When the reaction 1/2 H2(g) → H(surface) on initially bare Ge(100), with buckled dimers (p(2×2)), after adsorbing 3.1 H per nm² (1.28 nm² cell) is calculated with rev-vdW-DF2//r²SCAN+rVV10 (remark: r2SCAN+rVV10 missed its lab check on metals), the avg. reaction energy, zero to current coverage is -0.41 eV and the mean energy change of the reaction on going from 1.6 nm⁻² to this coverage is -0.42 eV. We ran GGA-PBEsol on wurtzite GaN alloyed with Zn and Hf at 8.33% and 8.33% of the cation sites, respectively ((0001) epitaxial film, 0% biaxial strain, alloy modeled by one Ga40Zn4Hf4N48 SQS) (remark: not checked against measurements) and found that its c-axis longitudinal speed of sound under open-circuit conditions is 7.08 km s⁻¹.